Crystal, Symmetry, Method, Log moment slope with log volume, Hydrostatic bulk modulus [GPa]
tetragonal SnCo2Sc5, I4/mcm, r2SCAN meta-GGA, 2.17, 73.4